Computed values

a free-standing (101) film of 8 cation layers cut from polar orthorhombic (Pca21) ZrO2, polar axis c, with 1 HF taken up on each face per 37 Å² cell by r2SCAN+rVV10 (remark: not checked against measurements; it may have no barrier to the lower form; only metastable) => average net cation charge from Bader analysis in cation layer 1, counted from the face with positive bound charge 2.66 e, average net cation charge from Bader analysis in cation layer 2, counted from the face with positive bound charge 2.67 e, average net cation charge from Bader analysis in cation layer 3, counted from the face with positive bound charge 2.69 e, average net cation charge from Bader analysis in cation layer 4, counted from the face with positive bound charge 2.68 e, average net cation charge from Bader analysis in cation layer 5, counted from the face with positive bound charge 2.68 e, average net cation charge from Bader analysis in cation layer 6, counted from the face with positive bound charge 2.68 e
freestanding (111)-oriented cubic fluorite CeO₂ (Fm-3m) film 5 cation layers thick, 3 O replaced by NH on each surface per 51 Å² cell by r2SCAN+rVV10 (remark: not checked against measurements) => layer-averaged cation Bader charge (cation layer 1 from the surface, mean of top and bottom) 2.31 e, layer-averaged cation Bader charge (cation layer 2 from the surface, mean of top and bottom) 2.39 e, layer-averaged cation Bader charge (cation layer 3 from the surface, mean of top and bottom) 2.39 e